compound, space group, case, functional, remark, substitution energy [eV]
Mg3RhPd2Ga3, P-62m, "Sn_Mg defect, 1 in every 9 substituted", TM, doubtful: it includes the strain energy of another functional's geometry, -0.01
Ba4GeP, P4/mmm, "As_P defect, 1 in every 4 substituted", DFT-LDA, doubtful: it includes the strain energy of another functional's geometry, -0.16
MgHgO2, R-3m, "Cu substituting for Mg, 1 in 13", r2SCAN meta-GGA, -, 5.23
wurtz-kesterite Li2ZnGeSe4, -, "Ni_Li defect (site 1 of 2), 1 in every 8 substituted", r2SCAN meta-GGA, -, 2.54
Cd3Zn2Se2Te3, Cm, "Hg_Cd defect (next to 4 Se), 1 in every 9 substituted", r2SCAN meta-GGA, -, 1.03
Ti3Al, P63/mmc, "Sc_Ti defect, 1 in every 18 substituted", MS0, doubtful: it includes the strain energy of another functional's geometry, 0.55
Ag6InSb, P4/mmm, "Au_Ag defect (next to 8 Ag, 2 In and 2 Sb), 1 in every 24 substituted", r²SCAN+D3(BJ)-ATM, -, -0.16
CsKNa2Te2, C2/m, "Hg substituting for Na, 1 in 8", HSE06 hybrid DFT, doubtful: it includes the strain energy of another functional's geometry, 1.83